DFT results

According to r2SCAN meta-GGA, Ru self-diffusion in bulk hcp Ru (remark: this method missed its lab check) has an energy required to form a Ru vacancy of 2.89 eV and a self-interstitial formation energy in Ru of 8.69 eV.